Within r2SCAN + T-matrix and Boltzmann transport, a substitutional manganese impurity at the carbon site in β-SiC (charge state +1, 2 unpaired electrons, off-site Mn resembling a vacancy-interstitial pair, free-carrier scattering neglected) (remark: this method missed its lab check on dopants that give free carriers; the defect's scattering is probably a little low; leaves out scattering by the defect's spin or reorientation; may not be converged in the phonon mesh; rough, as it's largely extrapolated to long waves) is found to have a phonon heat conductivity for 1 × 10²¹ defects per cubic centimeter at 300 K of 81.6 W m-1 K-1. An As-for-Al substitution (As_Al) in wurtzite aluminum nitride (orientational average, As in an off-center position, net defect charge -2, free-carrier scattering omitted) was studied in r2SCAN + T-matrix and Boltzmann transport (remark: this method missed its lab check on dopants that give free carriers; the defect's scattering is probably a little low; rough, as it's largely extrapolated to long waves), where its phonon heat conductivity for 1 × 10²¹ defects per cubic centimeter at 300 K equals 27.9 W m-1 K-1. Sb on Ga's site in alpha-Ga2O3 in R-3c (charge +2, no free-carrier scattering, 1e20 defects/cm³) was studied in PBEsol (partly with r2SCAN force constants) + T-matrix and Boltzmann transport (remark: the same calculation in r2SCAN missed its lab check on dopants that give free carriers; the defect's scattering is probably a little low), where its lattice thermal conductivity perpendicular to the c axis at 300 K equals 14.1 W m-1 K-1 and its c-axis lattice thermal conductivity κL at 300 K equals 14.6 W m-1 K-1. Within PBEsol (partly with r2SCAN force constants) + T-matrix and Boltzmann transport, a Co-for-Ga substitution (Co_Ga) in indium gallium zinc oxide (ZnInGaO4) in No. 160 (ordered structure, neutral defect, 2 unpaired electrons, defect concentration 1 × 10²⁰ cm⁻³, directionally averaged) (remark: the same calculation in r2SCAN missed its lab check; leaves out scattering by the defect's spin or reorientation; the real, disordered material conducts heat much less well) is found to have a κph at 300 K for a 20 nm phonon-boundary scattering length of 5.34 W m-1 K-1, a κph at 300 K for a 100 nm phonon-boundary scattering length of 9.57 W m-1 K-1 and a κph at 300 K for a 1000 nm phonon-boundary scattering length of 16.3 W m-1 K-1. Within r2SCAN + T-matrix and Boltzmann transport, a Nb-for-Mg substitution (Nb_Mg) in magnesia (MgO) in No. 225 (defect conc. 1E20/cm³, zero charge, 3 unpaired e⁻) (remark: this method missed its lab check; leaves out scattering by the defect's spin or reorientation) is found to have a κph at 300 K for a 20 nm phonon-boundary scattering length of 16.4 W m-1 K-1, a κph at 300 K for a 100 nm phonon-boundary scattering length of 24.7 W m-1 K-1 and a κph at 300 K for a 1000 nm phonon-boundary scattering length of 32.3 W m-1 K-1. The H interstitial (H_i) in zinc-blende gallium(III) phosphide (q = -1, n_def = 1 × 10²⁰ cm⁻³, no scattering by free carriers) was studied in HSE06 (partly with r2SCAN force constants) + T-matrix and Boltzmann transport (remark: the same calculation in r2SCAN missed its lab check on dopants that give free carriers; the defect's scattering is probably a little low; may not be converged in the phonon mesh), where its phonon thermal conductivity at 300 K including only the defect's force-constant perturbation and not its mass equals 41.9 W m-1 K-1. A substitutional zinc impurity at the boron site in zinc-blende BN (q = -1, defect density 1×10²⁰ cm⁻³, without phonon-carrier scattering) was studied in HSE06 (partly with r2SCAN force constants) + T-matrix and Boltzmann transport (remark: the same calculation in r2SCAN missed its lab check on dopants that give free carriers; the defect's scattering is probably a little low), where its κ_lat at 300 K with the defect modeled as a pure force-constant perturbation equals 545 W m-1 K-1. Within r2SCAN + T-matrix and Boltzmann transport, the Mg interstitial (Mg_i) in diamond (carbon) (neutral point defects, number density 1·10²⁰ cm⁻³) (remark: this method missed its lab check) is found to have a phonon thermal conductivity at 300 K including only the defect's force-constant perturbation and not its mass of 524 W m-1 K-1. Within HSE06 (partly with r2SCAN force constants) + T-matrix and Boltzmann transport, interstitial P in α-Al2O3 in R-3c (charge +3, no free-carrier scattering, averaged over directions) (remark: the same calculation in r2SCAN missed its lab check on dopants that give free carriers; the defect's scattering is probably a little low) is found to have a lattice thermal conductivity at 300 K for a defect concentration of 1 × 10¹⁷ cm⁻³ of 37.3 W m-1 K-1, a phonon heat conductivity for 1 × 10¹⁸ defects per cubic centimetre at 300 K of 37.1 W m-1 K-1, a phonon thermal conductivity at 300 K and a defect density of 1 × 10¹⁹ cm⁻³ of 35.3 W m-1 K-1, a lattice thermal conductivity κL (300 K, 1e20 defects/cm³) of 26.1 W m-1 K-1 and a phonon heat conductivity for 1 × 10²¹ defects per cubic centimeter at 300 K of 13.2 W m-1 K-1. Within r2SCAN + T-matrix and Boltzmann transport, Bi on Si's site in diamond cubic Si in Fd-3m (charge +1, no free-carrier scattering, 1e20 defects/cm³) (remark: this method missed its lab check on dopants that give free carriers) is found to have a κph at 300 K for a 20 nm phonon-boundary scattering length of 13.7 W m-1 K-1, a κph at 300 K for a 100 nm phonon-boundary scattering length of 26.4 W m-1 K-1 and a κph at 300 K for a 1000 nm phonon-boundary scattering length of 37.6 W m-1 K-1. A F-for-O substitution (F_O) in wurtzite zinc(II) oxide in No. 186 (q = +1, defect density 1×10²⁰ cm⁻³, without phonon-carrier scattering, orientational average) was studied in r2SCAN + T-matrix and Boltzmann transport (remark: this method missed its lab check on dopants that give free carriers; the defect's scattering is probably a little low), where its κph at 300 K for a 20 nm phonon-boundary scattering length equals 9.83 W m-1 K-1, its κph at 300 K for a 100 nm phonon-boundary scattering length equals 18.5 W m-1 K-1 and its κph at 300 K for a 1000 nm phonon-boundary scattering length equals 29.9 W m-1 K-1. Within r2SCAN + T-matrix and Boltzmann transport, a Mg-for-Ga substitution (Mg_Ga) in cubic gallium(III) arsenide (q = -1, n_def = 1 × 10²⁰ cm⁻³, no scattering by free carriers) (remark: this method missed its lab check on dopants that give free carriers; the defect's scattering is probably a little low) is found to have a κph at 300 K for a 20 nm phonon-boundary scattering length of 6.31 W m-1 K-1, a κph at 300 K for a 100 nm phonon-boundary scattering length of 13.1 W m-1 K-1 and a κph at 300 K for a 1000 nm phonon-boundary scattering length of 22.8 W m-1 K-1. Within PBEsol (partly with r2SCAN force constants) + T-matrix and Boltzmann transport, a N-for-P substitution (N_P) in zinc-blende boron phosphide in No. 216 (neutral point defects, number density 1·10²⁰ cm⁻³) (remark: the same calculation in r2SCAN missed its lab check) is found to have a κph at 300 K for a 20 nm phonon-boundary scattering length of 29.5 W m-1 K-1, a κph at 300 K for a 100 nm phonon-boundary scattering length of 80.7 W m-1 K-1 and a κph at 300 K for a 1000 nm phonon-boundary scattering length of 200 W m-1 K-1. A P-for-Ga substitution (P_Ga) in zinc-blende gallium antimonide (neutral point defects, number density 1·10²⁰ cm⁻³) was studied in r2SCAN + T-matrix and Boltzmann transport (remark: this method missed its lab check; rough, as its electronic state depends on the k-points), where its κph at 300 K for a 20 nm phonon-boundary scattering length equals 3.34 W m-1 K-1, its κph at 300 K for a 100 nm phonon-boundary scattering length equals 5.91 W m-1 K-1 and its κph at 300 K for a 1000 nm phonon-boundary scattering length equals 8.71 W m-1 K-1. Within PBEsol (partly with r2SCAN force constants) + T-matrix and Boltzmann transport, a Sb-for-P substitution (Sb_P) in ZB indium(III) phosphide (neutral point defects, number density 1·10²⁰ cm⁻³) (remark: the same calculation in r2SCAN missed its lab check) is found to have a κph at 300 K for a 20 nm phonon-boundary scattering length of 3.77 W m-1 K-1, a κph at 300 K for a 100 nm phonon-boundary scattering length of 8.07 W m-1 K-1 and a κph at 300 K for a 1000 nm phonon-boundary scattering length of 15.0 W m-1 K-1. A Sn-for-P substitution (Sn_P) in zinc-blende aluminium phosphide in No. 216 (q = -1, n_def = 1 × 10²⁰ cm⁻³, no scattering by free carriers) was studied in r2SCAN + T-matrix and Boltzmann transport (remark: this method missed its lab check on dopants that give free carriers; the defect's scattering is probably a little low), where its κ_lat at 300 K with the defect modeled as a pure force-constant perturbation equals 74.1 W m-1 K-1. An Al-for-B substitution (Al_B) in cubic boron arsenide (neutral point defects, number density 1·10²⁰ cm⁻³) was studied in r2SCAN + T-matrix and Boltzmann transport (remark: this method missed its lab check), where its κph at 300 K for a 20 nm phonon-boundary scattering length equals 19.0 W m-1 K-1, its κph at 300 K for a 100 nm phonon-boundary scattering length equals 53.3 W m-1 K-1 and its κph at 300 K for a 1000 nm phonon-boundary scattering length equals 115 W m-1 K-1. Within PBEsol (partly with r2SCAN force constants) + T-matrix and Boltzmann transport, Fe on Hf's site in monoclinic HfO2 in P21/c (charge -1, 5 unpaired electrons, no free-carrier scattering, 1e20 defects/cm³, averaged over directions) (remark: the same calculation in r2SCAN missed its lab check on dopants that give free carriers; the defect's scattering is probably a little low; leaves out scattering by the defect's spin or reorientation; the host's anharmonic force constants fit less well than usual) is found to have a κ_lat at 300 K with the defect modeled as a pure force-constant perturbation of 10.6 W m-1 K-1. Within r2SCAN + T-matrix and Boltzmann transport, antimony vacancies in B3 aluminum antimonide (charge state +3, free-carrier scattering neglected) (remark: this method missed its lab check on dopants that give free carriers; the defect's scattering is probably a little low; a lower structure may have been missed; this charge state may not be the stable one) is found to have a lattice thermal conductivity at 300 K for a defect concentration of 1 × 10¹⁷ cm⁻³ of 62.3 W m-1 K-1, a phonon heat conductivity for 1 × 10¹⁸ defects per cubic centimetre at 300 K of 58.2 W m-1 K-1, a phonon thermal conductivity at 300 K and a defect density of 1 × 10¹⁹ cm⁻³ of 37.8 W m-1 K-1 and a lattice thermal conductivity κL (300 K, 1e20 defects/cm³) of 12.9 W m-1 K-1. Within HSE06 (partly with r2SCAN force constants) + T-matrix and Boltzmann transport, P on N's site in wurtzite InN in P63mc (neutral, 1e20 defects/cm³, averaged over directions) (remark: the same calculation in r2SCAN missed its lab check) is found to have a κ_lat at 300 K with the defects modeled as pure mass disorder of 129 W m-1 K-1 and a κ_lat at 300 K with the defect modeled as a pure force-constant perturbation of 79.7 W m-1 K-1.